Computed values

Q: What does PBEsol + Boltzmann transport give for Al-terminated L12 Al3Sc(100) with a flat, clean surface (primitive surface cell) (remark: the same calculation in r2SCAN missed its lab check on pure metals)?
A: The diffuseness 1 - p of electron scattering (share of drift momentum lost, 0 if specular) is 0.014, the added resistivity times thickness per surface of a thick film is 0.37 μΩ cm nm, the diffuseness 1 - p of electron scattering (share of drift momentum lost, 0 if specular) (before relaxation) is 0.022 and the added resistivity times thickness per surface of a thick film (if it were fully diffuse) is 26.62 μΩ cm nm.

Q: What does ωB97X-D3(BJ) give for the transition state of the gas-phase abstraction Ga(CH3)3 + CH3 → Ga(CH2)(CH3)2 + CH4 (doublet path)?
A: The C-H distance (breaking bond) is 1.30 Å, the C-H Mayer bond order (breaking bond) is 0.57, the C-H distance (forming bond) is 1.40 Å and the C-H Mayer bond order (forming bond) is 0.48.

Task: estimate the rev-vdW-DF2//r2SCAN+rVV10 result for the removal of one surface atom as InH(g) on InP(110) surface carrying 16.3 adsorbed hydrogen atoms per nm², with no adsorbates beforehand (1.47 nm² cell) (remark: not checked against measurements; a rebuilt layer, which a real surface needn't reach; an upper bound).
Answer: removal energy (at the easiest site found, with any ligands taken from the surface) 2.27 eV

Task: estimate the PBEsol on HSE06 geometries result for the model's 20 Si atoms bonded to three Si and one O in the Si in a stack of Si(110)–SiO<sub>2</sub> interface (remark: atoms' shifts narrowly missed their lab check; one small model of the interface; the frozen core made Si's shifts 12% too large in test molecules).
Answer: mean initial-state Si 2p binding-energy shift (relative to the mean line inside the Si) 0.34 eV, lowest initial-state Si 2p binding-energy shift (relative to the mean line inside the Si) 0.11 eV and highest initial-state Si 2p binding-energy shift (relative to the mean line inside the Si) 0.58 eV

Task: estimate the transition-state theory on optB88-vdW//r2SCAN+rVV10 result for the reaction O-H* + SiMe3(NMe2) → O-SiMe3* + HNMe2 (SiMe3(NMe2) = (dimethylamino)trimethylsilane) on β-Si3N4(0001) with 6.0 OH and 6.0 NH per nm² (1.50 nm² cell, gas at 10 Pa) (remark: r2SCAN+rVV10 missed its lab check on sticking probabilities; a higher saddle may lie on the way; the saddle covers only part of the step; the slab has a lower form).
Answer: Arrhenius activation energy of the reaction from the adsorbed state (250 °C) 0.73 eV, log10 of the rate constant of the reaction from the adsorbed state in s⁻¹ (250 °C) 3.6, log10 of the reverse rate constant in s⁻¹ (250 °C) -1.4 and log10 of the reaction probability per collision (250 °C) -4.2

Task: estimate the RPBE on r2SCAN+rVV10 geometries result for a shorted FeCAP made of (001)-oriented Pca21 Hf<sub>0.5</sub>Zr<sub>0.5</sub>O<sub>2</sub> and (111)-oriented, titanium-terminated TiN electrodes (8 cation planes thick, ordered alloy, rock-salt TiN strained to fit the film, abrupt single-domain model, polarization counted from cubic fluorite, with 1/2 N added for each outermost cation at its top interface, polarized away from the top interface) (remark: the same calculation in HSE06 missed its lab check; the film became distorted at an interface).
Answer: electron barrier (interface that the polarization points away from) 1.01 eV, electron barrier (interface that the polarization points toward) 0.42 eV, hole barrier (interface that the polarization points away from) 3.11 eV and hole barrier (interface that the polarization points toward) 3.71 eV

Task: estimate the HSE06 result for the point defect V<sub>Si</sub> in zinc-blende SiGe (an ordered alloy, charge -1, spin 3/2, about Td symmetry, nucleus: Si with 4 Ge at 2.40 to 2.42 Å, 2.42 Å from the atom with the most spin, mean of 12 alike) (remark: the isotropic part lacks core polarization).
Answer: principal ²⁹Si hyperfine value (smallest in size) -5.29 MHz, principal ²⁹Si hyperfine value (middle in size) -5.97 MHz and principal ²⁹Si hyperfine value (largest in size) -11.4 MHz

Q: What does r2SCAN with semicore states give for an O atom (bonded to 1 Ga and 3 Zn at 1.94 to 2.11 Å) in a-GaZnO (Ga:Zn = 1:2) (defect-free, quenched sample 2) (remark: such values missed their lab check; a learned potential made the glass)?
A: The quadrupole coupling C_Q of ¹⁷O is 2.77 MHz.

Task: estimate the r2SCAN+rVV10 result for an unsupported (001) nanosheet of 7 cation layers taken from the Pbcn polymorph of SnO<sub>2</sub> (isostructural with α-PbO<sub>2</sub>) (indexed on a 4.7 × 5.7 × 5.2 Å cell, bare) (remark: not checked against measurements).
Answer: spacing between cation layers 1 and 2 (counted from the surface, mean of both faces) 2.604 Å, spacing between cation layers 2 and 3 (counted from the surface, mean of both faces) 2.623 Å and spacing between cation layers 3 and 4 (counted from the surface, mean of both faces) 2.611 Å

Task: estimate the rev-vdW-DF2 result for cyclo[C(CCH<sub>3</sub>)CCHCHCH]* + * → cyclo[C(CCH<sub>2</sub>)CCHCHCH]* + H* on NiSi(111) (Ni/Si-terminated) (remark: this method missed its lab check).
Answer: activation barrier from the adsorbed reactant 0.94 eV

Q: What does DD-r2SCAN give for N on O's site in monoclinic HfO2 in P21/c (on the O site with 3 Hf neighbours at a mean 2.08 Å, net spin 1 μB at charge +2 and 0 μB at charge +1, in a metastable form at charge +2) (remark: one charge is never the lowest (negative U))?
A: The transition level above valence band (+2/+1) is 2.06 eV and the transition level below conduction band (+2/+1) is 4.52 eV.

Q: What does PW6B95-D3(BJ)//ωB97X-D3(BJ) give for the gas-phase reaction Mo(cyclo[CH2CHCHCHCHCHCH])(CO)2 + SiF(OH)(OSiH3)2 → MoH(cyclo[CH2CHCHCHCHCHCH])(OSiF(OSiH3)2)(CO)2 (second reactant: a molecular model of a silanol beside a fluoride; surface modeled: silica) (remark: not checked against measurements)?
A: The activation enthalpy at 298 K (from separated reactants, singlet path) is -14.3 kJ/mol.

Q: What does r2SCAN+rVV10 give for Ba-doped tetragonal (P42/nmc) ZrO<sub>2</sub> with Ba on 3.12% of cation sites and compensating vacancies on 1.56% of O sites (stress-free, one quasi-random Zr31BaO63 cell) (remark: not checked against measurements; the cell is held, and may deform if free)?
A: The mean optical permittivity is 5.06.

Task: estimate the HSE06 result for the Mg<sub>Zn</sub>-Zn<sub>Ga</sub> associate in monoclinic InGaZnO<sub>4</sub> in P2/m (Ga and Zn ordered in rows, charge 0, spin 1/2, about C1 symmetry, nucleus: O with 1 Mg at 2.00 Å and 3 In at 2.17 to 2.18 Å, 2.85 Å from the atom with the most spin).
Answer: isotropic ¹⁷O hyperfine coupling a -2.85 MHz, axial ¹⁷O hyperfine coupling b (A∥ = a + 2b) -5.12 MHz, quadrupole coupling eQVzz/h of ¹⁷O 1.83 MHz, field-gradient asymmetry η 0.41, net spin on the atom (in its Voronoi cell) 0.027 electrons and net s spin on the atom (in its PAW sphere) 0.001 electrons

Task: estimate the HSE06 result for the point defect W<sub>i</sub> in cubic CaF<sub>2</sub> (remark: a lower state may be missing; a further charge may be stable; this method missed its lab check).
Answer: lowest stable charge 0.00 e

Task: estimate the r2SCAN+rVV10//rev-vdW-DF2 result for splitting of chemisorbed SiH<sub>3</sub>CH<sub>2</sub>CHCH<sub>2</sub> into adsorbed SiH<sub>2</sub>CH<sub>2</sub>CHCH<sub>2</sub> and a hydrogen adatom on Si-terminated CoSi<sub>2</sub>(111) (remark: the same calculation in rev-vdW-DF2 missed its lab check).
Answer: activation barrier from the adsorbed reactant 0.47 eV and energy of the transition state relative to the gas-phase reactant -0.52 eV

Task: estimate the PBEsol result for HfO<sub>2</sub> (Pca2₁) doped with Ce at 25% of the cation sublattice (stress-free, one quasi-random Hf24Ce8O64 cell, lowest unconstrained path found for polarization reversal in 32 formula units) (remark: not checked against measurements).
Answer: switching barrier 13.7 meV per formula unit

Q: What does r2SCAN-D4//ωB97X-D3(BJ) give for the electron-induced cleavage of a free InF<sub>3</sub>(CO) molecule into neutral InF<sub>3</sub>, the CO⁺ fragment ion and 2 outgoing electrons (remark: not checked against measurements)?
A: The thermochemical threshold energy at 0 K is 14.34 eV.

Q: What does r2SCAN give for slip by 1/3[2-1-10] on (0001) in hexagonal InAs in P6<sub>3</sub>mc (in the shuffle set) (remark: not checked against measurements)?
A: The unstable stacking fault energy (relaxed only along the normal) is 865 mJ/m², the fraction of the slip at the energy's maximum (relaxed only along the normal) is 0.5 and the greatest restoring stress (relaxed only along the normal) is 6.71 GPa.

Task: estimate the ωB97M-V//ωB97X-D3(BJ) result for the gas-phase ligand-exchange reaction MoCl<sub>5</sub> + BH<sub>3</sub> → MoHCl<sub>4</sub> + BH<sub>2</sub>Cl.
Answer: Eckart tunneling factor at the highest transition state (100 °C) 1, Eckart tunneling factor at the highest transition state (200 °C) 1, Eckart tunneling factor at the highest transition state (300 °C) 1 and Eckart tunneling factor at the highest transition state (400 °C) 1

Task: estimate the transition-state theory on rev-vdW-DF2//r2SCAN+rVV10 result for the etch step Br2(g) → Br (on 1 Ga) + Br (on 1 N) (Br2 breaking its Br-Br bond) on bare (10-10) surface of GaN (0.99 nm² cell) (remark: not checked against measurements; a lower path may exist).
Answer: log10 of the rate constant of crossing the barrier in s⁻¹ (from the adsorbed state, 25 °C) 10.8, log10 of the rate constant of crossing the barrier in s⁻¹ (from the adsorbed state, 250 °C) 11.5 and log10 of the rate constant of crossing the barrier in s⁻¹ (from the adsorbed state, 600 °C) 11.8

Q: What does transition-state theory on ωB97M-V//r2SCAN+rVV10 give for the reaction O-H* + HfI4 → O-HfI3* + HI at a full inhibitor layer of butylphosphonic acid (bound by BuPO3H2 + OH* → PC4H10O3* + H2O; 3.4 per nm²), less one molecule per cell, on amorphous SiO2 with 4.1 OH per nm² (1.45 nm² cell, gas at 10 Pa) (remark: not checked against measurements; an unconfirmed saddle; one patch of a glass that a learned potential made; the slab has a lower form; with estimated vibrations)?
A: The log10 of the rate constant of the reaction from the adsorbed state in s⁻¹ (250 °C) is -2.3.

Task: estimate the HSE06-D3(BJ)//r2SCAN+rVV10 result for the reaction N-H* + HfCp(NMe2)3 → N-Hf(NMe2)3* + CpH (HfCp(NMe2)3 = (cyclopentadienyl)tris(dimethylamido)hafnium) on AlN(0001) slab in which three of every four top aluminum atoms carry NH<sub>2</sub> and the fourth carries NH<sub>3</sub> (1.00 nm² cell) (remark: not checked against measurements; the polar slab has an unscreened field).
Answer: reaction energy (from the separated reactants to the separated products, with the surface annealed) 0.37 eV

Q: What does LAK + Landauer transport give for the hcp Ru(0001) / Mo-terminated A15 Mo3Al(001) junction (listed from the bottom up, matched at 15:4 surface cells, strained by up to 1.7%, each crystal's close-packed rows turned from the last one's by 14°) (remark: the same calculation in r2SCAN missed its lab check on sharp joins of pure metals; an idealized interface; a lower structure may exist)?
A: The specific resistance is 1.72 fΩ m², the mean electron reflection probability (incident from the lower Ru) is 79.6 %, the mean electron reflection probability (incident from the upper Mo3Al) is 38.4 % and the Landauer conductance per area is 0.3432 ×10¹⁵ S/m².